Zn2Ba2P2O in C2/m by r2SCAN meta-GGA → average QTAIM charge of Ba 1.42 e, average QTAIM charge of Zn 0.69 e, average QTAIM charge of P -1.41 e, average QTAIM charge of O -1.39 e
TlCuScBr6 in C2 by r²SCAN+U+rVV10 → electric field gradient Vzz at Tl -2.48 ×10²¹ V/m², EFG asymmetry parameter η at the Tl site 0.91, electric field gradient Vzz at Cu -11.2 ×10²¹ V/m², EFG asymmetry parameter η at the Cu site 0.00, unsigned quadrupole coupling constant (QCC) of Cu 59.7 MHz, Cu NQR frequency ν_NQR (highest line) 29.8 MHz
Ba2SbO2Se2 in I4/mmm by r2SCAN meta-GGA → orbital-resolved DOS at EF for Ba 5d (eV⁻¹ per Ba atom) 0.030, orbital-resolved DOS at EF for Sb 5s (eV⁻¹ per Sb atom) 0.26, orbital-resolved DOS at EF for Sb 5p (eV⁻¹ per Sb atom) 0.081, orbital-resolved DOS at EF for O 2p (eV⁻¹ per O atom) 0.081, orbital-resolved DOS at EF for Se 4p (eV⁻¹ per Se atom) 0.24
RbMg4BiSb2 in P4/mmm by r²SCAN+rVV10 → volume per atom 31.4 Å³ per atom
La8GeSb5 in I-4 by r²SCAN+rVV10 → average QTAIM atomic volume of La 25.5 Å³, average QTAIM atomic volume of Ge 35.9 Å³, average QTAIM atomic volume of Sb 41.2 Å³
MoK2Cl2F4 in C2/m by r²SCAN+U → electron density-of-states effective mass 11 m_0, NC (300 K) 8.7e+20 cm⁻³, spacing of the two lowest conduction bands in the spin channel of the CBM 2.14 eV, separation between the spin-up and spin-down conduction band minima 1.06 eV, effective mass of a hole (m*h) 9.7 m_0, m*_DOS,h 8.0 m_0
KIO4 (potassium metaperiodate) in I4_1/a by HSE06 hybrid DFT → theoretical direct band gap 4.45 eV, theoretical Eg (with SOC) 4.45 eV, theoretical minimum direct band gap with spin-orbit coupling 4.45 eV
rubidium cerium thorium selenide (Rb3Ce3ThSe8) in R-3m by r²SCAN+rVV10 → average QTAIM charge of Rb 0.80 e, average QTAIM charge of Ce 1.82 e, average QTAIM charge of Th 2.24 e, average QTAIM charge of Se -1.27 e
C6H7AgN2O2S in P2_1/c by r²SCAN+rVV10 → theoretical band gap Eg 3.19 eV
lanthanum palladium phosphide (LaPdP) in P6_3/mmc by r2SCAN meta-GGA → electric field gradient Vzz at La -1.81 ×10²¹ V/m², EFG asymmetry parameter η at the La site 0.00, unsigned quadrupole coupling constant (QCC) of La 9.01 MHz, La NQR frequency ν_NQR (highest line) 1.93 MHz, electric field gradient Vzz at P -3.68 ×10²¹ V/m², EFG asymmetry parameter η at the P site 0.00
Ag3NbCl8 in C222 by r²SCAN+rVV10 → electric field gradient Vzz at Nb -6.65 ×10²¹ V/m², EFG asymmetry parameter η at the Nb site 0.07, unsigned quadrupole coupling constant (QCC) of Nb 51.4 MHz, Nb NQR frequency ν_NQR (highest line) 8.57 MHz
intermetallic LaCoSn5 in P4/mmm by r2SCAN meta-GGA → logarithmic volume derivative of the magnetic moment 4.38, bulk modulus under hydrostatic loading 63.6 GPa